{"formula": "NaGe2N3", "sg": "Cmc21", "xc": "an optimally tuned hybrid with spin-orbit coupling", "computed Eg [eV]": 4.51}